First-principles data

PBE run on LaYNb2O8 (C2) (remark: doubtful) finished: average electron effective mass = 1.53 mₑ
PW91 run on AlBN2 (Cm), +1% biaxial strain in the (001) plane, other dimensions held finished: average electron effective mass = 0.75 mₑ
PBE run on CaMg2Sb2 (P-3m1) finished: average electron effective mass = 0.30 mₑ
PBEsol run on In2Al2S3Se (Pm) (remark: doubtful) finished: average electron effective mass = 0.39 mₑ